Simulation summary

| Crystal | Space group | System | Method | DOS near E_F (about ±0.2 eV) [states/eV per atom] | Elastic strain energy [meV per atom] | Uniaxial stress (tension positive) [GPa] |
|---|---|---|---|---|---|---|
| CrV2WN4 | P-6m2 | +3% uniaxial strain along [0001] | DFT-PBEsol | 0.541 | 18.66 | 23.09 |